According to PBE0-D3(BJ)/SMD//B3LYP-D4, neutral hydrolysis in water of the Sc–O bond in the Sc silicate cluster model Sc(OH)2(H2O)–OSi(OH)3 (hydrolysis in pure water, 3 additional explicit water molecules) (remark: this method missed its lab check; the change with temperature is unreliable; the metal has fewer neighbors than in many solids, so may react far more easily than its film; the metal may hold too few waters; ωB97M-V's barriers on metals are below measured ones; forms with a further bridge, which can be much lower, were left out) has a log10 of the Eyring rate per bond in s⁻¹ (80 °C, in pure water) of 5.7 and a log10 of the Eyring rate per bond in s⁻¹ (160 °C, in pure water) of 6.7. At the PBE0-D3(BJ)/SMD//B3LYP-D4 level, Ge–O bond cleavage of the Ge(GeH3)3–OGeH3 cluster (native GeOx model) by H3PO4 in water (1 M etchant, 3 more waters treated explicitly, associative channel) (remark: this method missed its lab check; the change with temperature is unreliable) shows a log10 of the Eyring rate per bond in s⁻¹ (80 °C, 1 mol/L of etchant) of 2.5 and a log10 of the Eyring rate per bond in s⁻¹ (160 °C, 1 mol/L of etchant) of 2.6. According to PBE0-D3(BJ)/SMD//B3LYP-D4, the aqueous cleavage of the Si-O bond of Si(OH)3-OSi(OH)3 (a cluster model of SiO2) by H3PO4 (3 further explicit waters, etchant at 1 mol/L, associative path) (remark: this method missed its lab check) has a log10 of the Eyring rate per bond in s⁻¹ (25 °C, 1 mol/L of etchant) of -1.1. According to LC-ωPBE-D3(BJ)/SMD//B3LYP-D4, Si-C bond cleavage of the SiF3-CH2NH2 cluster by molecular HF in aqueous solution (pristine or plasma-exposed low-k film model) (1 M etchant, 3 more waters treated explicitly, associative channel) (remark: this method missed its lab check; the change with temperature is unreliable) has a log10 of the Eyring rate per bond in s⁻¹ (80 °C, 1 mol/L of etchant) of -5.0. At the PBE0-D3(BJ)/SMD//B3LYP-D4 level, the aqueous cleavage of the Si-O bond of Si(OH)3-OSi(CH3)3 (a cluster model of a silylated oxide or low-k film) by HF (3 further explicit waters, etchant at 1 mol/L, associative path) (remark: this method missed its lab check; the change with temperature is unreliable) shows a log10 of the Eyring rate per bond in s⁻¹ (80 °C, 1 mol/L of etchant) of 1.8. According to r2SCAN-D4/SMD//B3LYP-D4, the aqueous SiH2(GeH3)-GeH3 + OH⁻ reaction (Si–Ge cleavage, SiGe cluster model) (1 M etchant, 4 more waters treated explicitly, associative channel) (remark: this method missed its lab check; the change with temperature is unreliable; ωB97M-V's barriers for Ge and SiGe are far above those from measured etch rates) has a log10 of the Eyring rate per bond in s⁻¹ (80 °C, 1 mol/L of etchant) of 3.5. According to ωB97M-V/C-PCM//B3LYP-D4, the reaction of HF with In(OH)2(H2O)–AsH2 (model compound for InAs) that cleaves the In–As linkage in aqueous solution (4 extra explicit H2O, [etchant] = 1 M, incoming ligand coordinates to the metal first) (remark: this method missed its lab check; the change with temperature is unreliable; the metal has fewer neighbors than in many solids, so may react far more easily than its film; the metal may hold too few waters; ωB97M-V's barriers on metals are below measured ones) has a log10 of the Eyring rate per bond in s⁻¹ (80 °C, 1 mol/L of etchant) of -3.0. At the LC-ωPBE-D3(BJ)/SMD//B3LYP-D4 level, neutral Ta–O bond hydrolysis in TaO(OH)2–OTaO(OH)2 (Ta2O5 cluster model) in water (hydrolysis in pure water, 2 additional explicit water molecules) (remark: this method missed its lab check; the change with temperature is unreliable; rough, as its top isn't a saddle; the metal has fewer neighbors than in many solids, so may react far more easily than its film; the metal may hold too few waters; ωB97M-V's barriers on metals are below measured ones; forms with a further bridge, which can be much lower, were left out) shows a log10 of the Eyring rate per bond in s⁻¹ (80 °C, in pure water) of 4.8 and a log10 of the Eyring rate per bond in s⁻¹ (160 °C, in pure water) of 6.4. According to r2SCAN-D4/SMD//B3LYP-D4, the GeH2(GeH3)-GeH3 germanium cluster model with its Ge-Ge bond oxidized by H2O2 and HF in aqueous solution (3 additional explicit water molecules, 1 M preassociated etchant, single-step oxidation) (remark: this method missed its lab check; B3LYP-D4 and ωB97M-V disagree, so the saddle may be misplaced; ωB97M-V's barriers for Ge and SiGe are far above those from measured etch rates) has a log10 of the Eyring rate per bond in s⁻¹ (25 °C, 1 mol/L of preassociated etchant) of -4.9. According to PBE0-D3(BJ)/SMD//B3LYP-D4, the aqueous cleavage of the Ti-N bond of Ti(NH2)3-NHTi(NH2)3 (a cluster model of a nitrogen-rich nitride of Ti) by HF2⁻ (3 extra explicit H2O, [etchant] = 1 M, incoming ligand coordinates to the metal first) (remark: this method missed its lab check; the change with temperature is unreliable; rough, as its top isn't a saddle; the metal has fewer neighbors than in many solids, so may react far more easily than its film; the metal may hold too few waters; ωB97M-V's barriers on metals are below measured ones; forms with a further bridge, which can be much lower, were left out) has a log10 of the Eyring rate per bond in s⁻¹ (80 °C, 1 mol/L of etchant) of 7.2. At the ωB97M-V/C-PCM//B3LYP-D4 level, the reaction of H2SO4 with In(OH)2(H2O)–PH2 (model compound for InP) that cleaves the In–P linkage in aqueous solution (3 additional explicit water molecules, 1 M preassociated etchant, incoming ligand binds to the metal first) (remark: this method missed its lab check; the change with temperature is unreliable; the metal has fewer neighbors than in many solids, so may react far more easily than its film; the metal may hold too few waters; ωB97M-V's barriers on metals are below measured ones) shows a log10 of the Eyring rate per bond in s⁻¹ (80 °C, 1 mol/L of preassociated etchant) of -1.8 and a log10 of the Eyring rate per bond in s⁻¹ (160 °C, 1 mol/L of preassociated etchant) of 0.7. At the ωB97M-V/C-PCM//B3LYP-D4 level, neutral Ga–N bond hydrolysis in GaCl2(H2O)–NHGa(OH)2(H2O) (GaN cluster model) in water (hydrolysis in pure water, 3 additional explicit water molecules) (remark: this method missed its lab check; the change with temperature is unreliable; the metal has fewer neighbors than in many solids, so may react far more easily than its film; the metal may hold too few waters; ωB97M-V's barriers on metals are below measured ones; forms with a further bridge, which can be much lower, were left out) shows a log10 of the Eyring rate per bond in s⁻¹ (80 °C, in pure water) of 6.6 and a log10 of the Eyring rate per bond in s⁻¹ (160 °C, in pure water) of 6.1. At the PBE0-D3(BJ)/SMD//B3LYP-D4 level, the reaction Si(SiH3)F2-SiH3 + F⁻ (Si-Si cleavage, aqueous, Si cluster model) (1 additional explicit water molecule(s), etchant 1 mol/L, associative pathway) (remark: this method missed its lab check; the change with temperature is unreliable; rough, as its top isn't a saddle; with so few waters the barrier may be far off) shows a log10 of the Eyring rate per bond in s⁻¹ (80 °C, 1 mol/L of etchant) of 2.9. According to PBE0-D3(BJ)/SMD//B3LYP-D4, the wet-etch step in which HF and H3O⁺ in water jointly break the Ga-O bond of the Ga2O3 cluster model GaF2(H2O)-OGa(OH)2(H2O) (3 additional explicit water molecules, 1 M preassociated etchant, incoming ligand binds to the metal first) (remark: this method missed its lab check; the change with temperature is unreliable; the metal has fewer neighbors than in many solids, so may react far more easily than its film; the metal may hold too few waters; ωB97M-V's barriers on metals are below measured ones; forms with a further bridge, which can be much lower, were left out) has a log10 of the Eyring rate per bond in s⁻¹ (80 °C, 1 mol/L of preassociated etchant) of 6.5. At the DLPNO-CCSD(T)/CBS//B3LYP-D4 plus ωB97M-V/SMD solvation level, the aqueous oxidation of the Si-Si bond of SiH3-SiH3 (a cluster model of silicon) by Cl2 (3 further explicit waters, etchant at 1 mol/L, one-step oxidation) (remark: this method missed its lab check; the change with temperature is unreliable) shows a log10 of the Eyring rate per bond in s⁻¹ (80 °C, 1 mol/L of etchant) of -3.4. According to ωB97M-V/C-PCM//B3LYP-D4, the aqueous cleavage of the Si-Si bond of Si(OH)-Si at a corner of a ten-atom cage cut from silicon and capped with H, as on a (111) face (a cluster model of silicon) by water (helped by H3PO4) (1 M etchant, 3 more waters treated explicitly, associative channel) (remark: this method missed its lab check; the change with temperature is unreliable) has a log10 of the Eyring rate per bond in s⁻¹ (80 °C, 1 mol/L of etchant) of -4.0 and a log10 of the Eyring rate per bond in s⁻¹ (160 °C, 1 mol/L of etchant) of -2.9. According to r2SCAN-D4/SMD//B3LYP-D4, the aqueous cleavage of the Si-O bond of Si(OSiH3)F2-OSiH3 (a cluster model of SiO2) by H3PO4 (1 further explicit water, etchant at 1 mol/L, associative path) (remark: this method missed its lab check; the change with temperature is unreliable) has a log10 of the Eyring rate per bond in s⁻¹ (80 °C, 1 mol/L of etchant) of 4.4 and a log10 of the Eyring rate per bond in s⁻¹ (160 °C, 1 mol/L of etchant) of 4.0. According to r2SCAN-D4/SMD//B3LYP-D4, Si–Si scission by NH2O⁻(aq) at Si(OH)F-Si in a Si(100) cluster model (edge site, H-terminated Si10 cage) (1 M etchant, 3 more waters treated explicitly, associative channel) (remark: this method missed its lab check; the change with temperature is unreliable) has a log10 of the Eyring rate per bond in s⁻¹ (80 °C, 1 mol/L of etchant) of 9.5. According to LC-ωPBE-D3(BJ)/SMD//B3LYP-D4, the aqueous cleavage of the Si-O bond of Si(OSiH3)(OH)2-OH (a cluster model of SiO2) by water (helped by H3PO4) (3 further explicit waters, etchant at 1 mol/L, associative path) (remark: this method missed its lab check; the change with temperature is unreliable) has a log10 of the Eyring rate per bond in s⁻¹ (80 °C, 1 mol/L of etchant) of -0.3 and a log10 of the Eyring rate per bond in s⁻¹ (160 °C, 1 mol/L of etchant) of 0.1. According to r2SCAN-D4/SMD//B3LYP-D4, the oxidative attack of H2SO5 on the Ge–Si bond of the Ge(OH)3–SiH3 cluster model of SiGe in water (multi-step oxidation pathway, 3 extra explicit waters, 1 mol L⁻¹ pre-associated etchant) (remark: this method missed its lab check; the change with temperature is unreliable; ωB97M-V's barriers for Ge and SiGe are far above those from measured etch rates) has a log10 of the Eyring rate per bond in s⁻¹ (80 °C, 1 mol/L of preassociated etchant) of 2.3 and a log10 of the Eyring rate per bond in s⁻¹ (130 °C, 1 mol/L of preassociated etchant) of 2.3. At the DLPNO-CCSD(T)/CBS//B3LYP-D4 plus ωB97M-V/SMD solvation level, the aqueous cleavage of the Si-C bond of SiF3-CH=CH2 (a cluster model of a low-k film, as made or after a plasma) by acid hydrolysis with H3O⁺ (1 M etchant, 3 more waters treated explicitly, associative channel) (remark: this method missed its lab check; the change with temperature is unreliable; probably too high, as the hydronium must stay beside the bond) shows a log10 of the Eyring rate per bond in s⁻¹ (80 °C, 1 mol/L of etchant) of -13.3 and a log10 of the Eyring rate per bond in s⁻¹ (160 °C, 1 mol/L of etchant) of -10.5. At the PBE0-D3(BJ)/SMD//B3LYP-D4 level, the two-HF pathway for In–O cleavage in the In(OH)2(H2O)-OIn(OH)2(H2O) model of In2O3 in aqueous solution (3 additional explicit water molecules, 1 M preassociated etchant, incoming ligand binds to the metal first) (remark: this method missed its lab check; the change with temperature is unreliable; the metal has fewer neighbors than in many solids, so may react far more easily than its film; the metal may hold too few waters; ωB97M-V's barriers on metals are below measured ones; forms with a further bridge, which can be much lower, were left out) shows a log10 of the Eyring rate per bond in s⁻¹ (80 °C, 1 mol/L of preassociated etchant) of 7.5. At the ωB97M-V/C-PCM//B3LYP-D4 level, hydrolytic cleavage of the gallium–nitrogen bond of the GaN model compound Ga(OH)2(H2O)-NH2 by H3O⁺ in aqueous acid (with 3 extra water molecules treated explicitly, 1 mol L⁻¹ etchant, via hydrolysis) (remark: this method missed its lab check; the change with temperature is unreliable; the metal has fewer neighbors than in many solids, so may react far more easily than its film; the metal may hold too few waters; ωB97M-V's barriers on metals are below measured ones) shows a log10 of the Eyring rate per bond in s⁻¹ (80 °C, 1 mol/L of etchant) of 5.4. According to LC-ωPBE-D3(BJ)/SMD//B3LYP-D4, the aqueous cleavage of the Si-O bond of Si(OH)3-OSi(OH)3 (a cluster model of SiO2) by H3PO4 with H3O⁺ (3 further explicit waters, etchant at 1 mol/L, its parts already together, associative path) (remark: this method missed its lab check; the change with temperature is unreliable) has a log10 of the Eyring rate per bond in s⁻¹ (80 °C, 1 mol/L of preassociated etchant) of 0.7 and a log10 of the Eyring rate per bond in s⁻¹ (160 °C, 1 mol/L of preassociated etchant) of 0.5.